Calculated properties

SnGePCl, 2D sheet by LAK (remark: doubtful: the k-points may have missed a band edge, or a crossing of bands) -> electron effective mass 0.83 m_e
CdZnSi2S6 (R3), sheared by +1.12% between the [11-20] and [1-100] axes by DFT-PBEsol -> electron effective mass 0.57 m_e